Q: What does transition-state theory on r2SCAN+rVV10 give for tetrakis(dimethylamido)hafnium adsorbed on a full inhibitor layer of dichlorodimethylsilane (bound by SiMe2Cl2 + H* → SiC2H6Cl* + HCl; 2.8 per nm²) on amorphous SiO2 with 4.1 OH per nm² (1.45 nm² cell) (remark: not checked against measurements; one patch of a glass that a learned potential made; the slab has a lower form; with estimated vibrations)?
A: The log10 of the rate constant for non-dissociative desorption in s⁻¹ at 150 °C is 12.4.